Computed values

Crystal	Space group	Method	Heat of formation [eV/atom]
monoclinic tin tungsten oxide (SnWO₅)	Pm	DFT-PBEsol	-1.85